Computed values

Within DFT-HSE06, lithium hydrogen fluoride (LiHF$_2$) [R-3m, #166] is found to have a computed band gap of 10.68 eV. Within DFT-HSE06, C$_7$H$_{20}$Cl$_3$CoN$_4$O$_5$ [Pc, #7] is found to have a computed band gap of 4.48 eV. Within r2SCAN+rVV10, (NH4)2SrFe(CN)6·2H2O [C2/c] is found to have a computed band gap of 4.65 eV. Within r2SCAN+U+rVV10, MnMgRb$_2$Cl$_6$ [R-3m, #166] is found to have a computed band gap of 4.40 eV. La$_2$Ge$_2$Si [C2/m, #12] was studied in DFT-HSE06, where its computed band gap equals 0.00 eV. AuAgK$_2$Te$_2$ [P-6m2, #187] was studied in DFT-HSE06, where its computed band gap equals 0.18 eV. Within DFT-HSE06, Al$_4$InSe$_7$ [Pmn2$_1$, #31] is found to have a computed band gap of 1.14 eV. EuNa$_2$O$_3$ [C2/c, #15] was studied in DFT-r2SCAN, where its computed band gap equals 0.17 eV. Within DFT-r2SCAN, Co$_3$Mn$_2$Ge [P-3m1, #164] is found to have a computed band gap of 0.00 eV. Within DFT-HSE06, Sn$_2$Rb$_2$O$_3$ [R-3m, #166] is found to have a computed band gap of 1.74 eV. C$_5$H$_8$N$_2$O$_4$S [P2$_1$/c, #14] was studied in DFT-HSE06, where its computed band gap equals 4.76 eV. Within r2SCAN+rVV10, C$_{13}$H$_{16}$S$_5$ [P2$_1$, #4] is found to have a computed band gap of 2.20 eV. Within DFT-HSE06, CaGe2NbO7 [C2] is found to have a computed band gap of 2.17 eV. Within DFT-HSE06, Fe$_2$VTaSb$_2$ [Pm, #6] is found to have a computed band gap of 0.32 eV. high-pressure spodumene (AlLiSi$_2$O$_6$) was studied in DFT-HSE06, where its computed band gap equals 7.55 eV. Tl$_2$SbF$_5$ [Cmcm, #63] was studied in DFT-HSE06, where its computed band gap equals 4.43 eV. Within DFT-HSE06, tetragonal adamantane (C$_{10}$H$_{16}$) is found to have a computed band gap of 6.53 eV. Within DFT-HSE06, GdSiTe$_3$ [R-3, #148] is found to have a computed band gap of 1.52 eV. RuCoZr$_2$ [Fm-3m, #225] was studied in DFT-r2SCAN, where its computed band gap equals 0.00 eV. SnZn$_2$K$_3$F$_9$ [P-3m1, #164] was studied in DFT-HSE06, where its computed band gap equals 4.50 eV. Within DFT-HSE06, TiCu$_3$NaS$_4$ [P-43m, #215] is found to have a computed band gap of 2.74 eV. PaCuTlTe$_4$ [P2$_1$/m, #11] was studied in r2SCAN+rVV10, where its computed band gap equals 0.00 eV. Na$_2$FeAsO$_7$C [P2$_1$/m, #11] was studied in DFT-HSE06, where its computed band gap equals 3.52 eV. Within DFT-HSE06, Sn$_2$MnCuTe$_5$ [Cmc2$_1$, #36] is found to have a computed band gap of 0.00 eV. AlBa$_2$Ge$_2$ [Ibam, #72] was studied in DFT-r2SCAN, where its computed band gap equals 0.00 eV. Within DFT-r2SCAN, AuPd$_5$Mg$_6$ [Cmmm, #65] is found to have a computed band gap of 0.00 eV. C$_{18}$H$_{14}$N$_2$O$_3$S [P-1, #2] was studied in DFT-HSE06, where its computed band gap equals 2.91 eV. Zn$_{10}$LaCa [Pmmm, #47] was studied in DFT-r2SCAN, where its computed band gap equals 0.00 eV. Within DFT-HSE06, HfBaSe$_3$ [P-1, #2] is found to have a computed band gap of 0.62 eV. Within DFT-HSE06, VNi$_2$Te$_2$Se [P2$_1$/m, #11] is found to have a computed band gap of 0.00 eV. Within r2SCAN+rVV10, Cs2Rb2BeSb2 [R-3m] is found to have a computed band gap of 1.23 eV. Rb4Pu3ZrS8 [R-3m] was studied in DFT-HSE06, where its computed band gap equals 0.00 eV.